Calculations on an arsenic-for-selenium substitution in trigonal Mo2S2SeTe (P3m1, #156) (1 in every 4 substituted) with LDA yield a computed gap between the highest occupied and lowest unoccupied levels of 0.000 eV.
Calculations on orthorhombic Ge2SSe (Pmc21, #26) with LDA yield an E_form of -0.30 eV per atom.
With SevenNet-l3i5 (machine-learned potential), we obtain for orthorhombic Pb4Sn2Sb2O13 (Imm2, #44) an average volume per atom of 14.8 Å³/atom.
Calculations on the (10-10) surface of HgS (P63mc) (3.7 Å film) with HSE06 yield a valence band maximum below the vacuum level of 6.02 eV. Experiment gives HgS (phase not stated) an ionisation energy of 5.9 eV (photoelectric threshold).
With optB88-vdW, we obtain for cubic Al (Fm-3m, #225) a longitudinal acoustic velocity (polycrystalline average) of 5.702 km s⁻¹, a transverse sound velocity v_t of the polycrystalline aggregate of 2.413 km s⁻¹ and a Debye temperature Θ_D from the average sound velocity of 317.5 K. Measurements on it find a longitudinal speed of sound of 6300 m/s (293 K), a transverse speed of sound of 3100 m/s (fcc, 293 K) and a Debye temperature of 420 K (fcc, approximate).
With PBEsol, we obtain for a (10-10)-oriented surface of hexagonal WN (P63mc, #186) (7.5 Å thick) a DOS near E_F (about ±0.4 eV) of 0.579 states/eV per atom.
Calculations on a (101)-oriented slab of HfO2 (about 9 Å thick, with sulfur in place of the outermost oxygen) with PBE yield an E_vac − E_CBM of 4.78 eV.
With r²SCAN, we obtain for a nitrogen-for-oxygen substitution (next to 2 Nb and 1 Ti) in orthorhombic TiNbO4 (Imm2, #44) (doped with 6.25% nitrogen) (remark: doubtful) a DOS near E_F (about ±0.4 eV) of 0.409 states/eV per atom.
With PBE, we obtain for a (010)-oriented surface of monoclinic In2Te2S (Cm, #8) (4.3 Å thick) a mean nearest-neighbour distance of 2.554 angstrom, a distance between the top and bottom atomic planes of the slab of 3.132 angstrom and a shortest interatomic distance d_min of 2.422 angstrom.
With SevenNet-0+D3(BJ) (machine-learned potential), we obtain for neutral interstitial lithium in Th3P4-type Hf3N4 (N-rich limit, 28-atom supercell) an E_form of 2.62 eV.
With RPBE, we obtain for Ge substituting for As (8-fold site) in Zn4ZrP2As2 (P4/mmm) (25% Ge) a DOS near E_F (about ±0.4 eV) of 0.214 states/eV per atom.
Calculations on rhombohedral Mg2SiGeO6 (R3, #146) with PBE yield a longitudinal acoustic velocity (polycrystalline average) of 8.616 km s⁻¹, a transverse sound velocity v_t of the polycrystalline aggregate of 4.958 km s⁻¹ and a Debye temperature Θ_D from the average sound velocity of 772.7 K.